BiSbTe$_{3}$ [C2/m], 2D form, 1 monolayer; r2SCAN+D3(BJ); electron effective mass m*: 0.11 mₑ
Mg4Sn3SiN8 [P3m1]; r²SCAN (remark: doubtful: the gap is so narrow that the bands may be inverted); electron effective mass m*: 0.12 mₑ
CdCl$_{2}$ [R$\bar{3}$m], 2D form, 2 monolayers; rVV10; electron effective mass m*: 0.39 mₑ
LiBiHfTiO$_{6}$ [R3]; LDA; electron effective mass m*: 0.81 mₑ
Na$_{6}$ZnSe$_{2}$S$_{2}$ [Cmc2$_{1}$]; r²SCAN; electron effective mass m*: 0.27 mₑ
K$_{6}$MnCl$_{8}$ [Fm$\bar{3}$m]; r²SCAN (remark: doubtful); electron effective mass m*: 7.32 mₑ
SrPbHfTiO6 [I-4]; PBEsol; electron effective mass m*: 0.80 mₑ
HfZr$_{2}$SnS$_{8}$ [Cm]; PBE+D3(BJ); electron effective mass m*: 0.53 mₑ
InOCl [Pmmn], 2D form, 1 monolayer; PBE+D3; electron effective mass m*: 0.39 mₑ
TiSn$_{2}$S$_{6}$ [C2/m], 2D form, 2 monolayers; LDA; electron effective mass m*: 0.59 mₑ
ordered Mg$_{0.5}$Cd$_{0.5}$In$_{2}$O$_{4}$ [F$\bar{4}$3m]; PBE; electron effective mass m*: 0.20 mₑ
W$_{2}$MoS$_{5}$Te [Cm], 2D form, 2 monolayers; PBE+D3(BJ) (remark: doubtful); electron effective mass m*: 0.85 mₑ
BaScAlB$_{2}$O$_{7}$ [R3]; PBE; electron effective mass m*: 0.58 mₑ
Al7Ga2P3As6 [Cm]; r²SCAN (remark: doubtful); electron effective mass m*: 0.33 mₑ
cubic SrF2 [Fm-3m]; r²SCAN; electron effective mass m*: 0.53 mₑ
ordered ScTa$_{0.5}$Nb$_{0.5}$O$_{4}$ [Immm]; PBEsol; electron effective mass m*: 0.89 mₑ
Nb$_{4}$Co$_{4}$SnPb$_{3}$ [P$\bar{4}$3m]; PBEsol; electron effective mass m*: 1.33 mₑ
Cd2Ag2AsPO8 [Amm2]; r²SCAN; electron effective mass m*: 0.32 mₑ
WSeTe [P$\bar{3}$m1], 2D form, 1 monolayer; LDA; electron effective mass m*: 0.30 mₑ
SnSSe [P2/m]; PBE+D3(BJ); electron effective mass m*: 0.41 mₑ
β-Sn$_{3}$N$_{4}$; rev-vdW-DF2 (remark: doubtful: the gap is so narrow that the bands may be inverted); electron effective mass m*: 0.10 mₑ
Na$_{2}$Ag$_{3}$Cl$_{5}$ [C2/m]; PBEsol; electron effective mass m*: 0.31 mₑ
InGaTe$_{5}$ [I$\bar{4}$]; vdW-DF-C09 (remark: doubtful); electron effective mass m*: 0.17 mₑ
MoTe4Br [P-1], sheet, 1 layer; r²SCAN; electron effective mass m*: 0.47 mₑ
In$_{4}$GaAlAsP$_{5}$ [Cm]; PBE; electron effective mass m*: 0.06 mₑ
AsPI$_{6}$ [R3]; PBE+D3(BJ) (remark: doubtful); electron effective mass m*: 0.46 mₑ
ordered BiSb$_{3}$Se$_{0.5}$S$_{5.5}$ [Pm]; rev-vdW-DF2 (remark: doubtful: the gap is so narrow that the bands may be inverted); electron effective mass m*: 0.19 mₑ
BiScSb$_{2}$Se$_{2}$Te$_{4}$ [Pm]; TASK; electron effective mass m*: 0.47 mₑ
AgGaTe2 [I-42d]; r²SCAN; electron effective mass m*: 0.08 mₑ
ordered Sn$_{0.75}$Ge$_{0.25}$SSe [P3m1]; LDA; electron effective mass m*: 0.43 mₑ
CdSnSiGeO$_{7}$ [P1]; r²SCAN; electron effective mass m*: 0.31 mₑ
ordered HfSnS$_{1.5}$Se$_{2.5}$ [Cm]; PBE+D3(BJ); electron effective mass m*: 0.55 mₑ